DFT results

1. Sc₂VO₈As (I4̄m2): r2SCAN mean Bader charge (Sc) 2.19 e, mean Bader charge (V) 2.27 e, mean Bader charge (As) 2.85 e, mean Bader charge (O) -1.19 e
2. C₇H₇Br (P2₁): r2SCAN+rVV10 mean Bader charge (C) -0.03 e, mean Bader charge (H) 0.06 e, mean Bader charge (Br) -0.20 e
3. HfFrCl₁₄ (P1): r2SCAN+rVV10 mean Bader charge (Fr) 0.91 e, mean Bader charge (Hf) 2.49 e, mean Bader charge (Cl) -0.24 e
4. SrMg30NiO32 (P4/mmm): r2SCAN+U mean Bader charge (Sr) 1.46 e, mean Bader charge (Mg) 1.74 e, mean Bader charge (Ni) 1.25 e, mean Bader charge (O) -1.72 e
5. Sm(HSeO₃)(SeO₃)·2H₂O (P2₁2₁2₁): r2SCAN+rVV10 mean Bader charge (Sm) 2.31 e, mean Bader charge (H) 0.63 e, mean Bader charge (Se) 2.09 e, mean Bader charge (O) -1.20 e
6. GaLa₃Se₆ (Cmc2₁): r2SCAN+rVV10 mean Bader charge (La) 1.87 e, mean Bader charge (Ga) 1.09 e, mean Bader charge (Se) -1.11 e
7. PdIrV₂ (Pmmn): r2SCAN mean Bader charge (V) 1.12 e, mean Bader charge (Ir) -1.42 e, mean Bader charge (Pd) -0.83 e
8. Ni₂YCa (R3m): r2SCAN+rVV10 mean Bader charge (Ca) 1.24 e, mean Bader charge (Y) 0.90 e, mean Bader charge (Ni) -1.07 e
9. Y2AgSn3 (Fmmm): r2SCAN mean Bader charge (Y) 1.49 e, mean Bader charge (Ag) -0.66 e, mean Bader charge (Sn) -0.77 e
10. Re2SCl12 (P21/m): r2SCAN+rVV10 mean Bader charge (Re) 1.73 e, mean Bader charge (S) 0.98 e, mean Bader charge (Cl) -0.37 e
11. SbF5 (I4/m): r2SCAN+rVV10 mean Bader charge (Sb) 3.39 e, mean Bader charge (F) -0.68 e
12. La4NiZn3 (P4/mmm): r2SCAN mean Bader charge (La) 1.14 e, mean Bader charge (Ni) -1.32 e, mean Bader charge (Zn) -1.08 e
13. V₂Ni₂BaO₈ (R3̄): r2SCAN+U mean Bader charge (Ba) 1.68 e, mean Bader charge (Ni) 1.39 e, mean Bader charge (V) 2.24 e, mean Bader charge (O) -1.12 e
14. MgZn4Ga2 (P-1): r2SCAN mean Bader charge (Mg) 1.55 e, mean Bader charge (Zn) -0.08 e, mean Bader charge (Ga) -0.61 e
15. Pd₇Se₄ (P2₁2₁2): r2SCAN mean Bader charge (Pd) 0.10 e, mean Bader charge (Se) -0.17 e
16. Cr₄AlAuS₈ (F4̄3m): r2SCAN mean Bader charge (Au) 0.24 e, mean Bader charge (Al) 2.33 e, mean Bader charge (Cr) 1.40 e, mean Bader charge (S) -1.02 e
17. Sn₄PtPd₅ (Immm): r2SCAN mean Bader charge (Pd) -0.39 e, mean Bader charge (Pt) -1.06 e, mean Bader charge (Sn) 0.76 e
18. ZnCu₂RhSc₄ (R3̄m): r2SCAN mean Bader charge (Sc) 1.51 e, mean Bader charge (Rh) -2.11 e, mean Bader charge (Cu) -1.30 e, mean Bader charge (Zn) -1.32 e
19. AcPbO₂F (P2₁/m): r2SCAN mean Bader charge (Pb) 1.25 e, mean Bader charge (Ac) 2.32 e, mean Bader charge (O) -1.35 e, mean Bader charge (F) -0.87 e
20. BiTl₂SbS₄ (Imma): r2SCAN+rVV10 mean Bader charge (Tl) 0.60 e, mean Bader charge (Bi) 1.32 e, mean Bader charge (Sb) 1.24 e, mean Bader charge (S) -0.94 e
21. ThHg₂Cs₂S₅ (P2/c): r2SCAN+rVV10 mean Bader charge (Cs) 0.82 e, mean Bader charge (Hg) 0.49 e, mean Bader charge (Th) 2.37 e, mean Bader charge (S) -1.00 e
22. ScLi₂CsI₆ (R3̄): r2SCAN+rVV10 mean Bader charge (Cs) 0.85 e, mean Bader charge (Li) 0.91 e, mean Bader charge (Sc) 1.83 e, mean Bader charge (I) -0.75 e
23. CaMoO₆Se (P1̄): r2SCAN mean Bader charge (Ca) 1.67 e, mean Bader charge (Mo) 2.83 e, mean Bader charge (Se) 2.11 e, mean Bader charge (O) -1.10 e
24. Al₅Rh₂Sr (Immm): r2SCAN mean Bader charge (Sr) 1.36 e, mean Bader charge (Rh) -3.97 e, mean Bader charge (Al) 1.32 e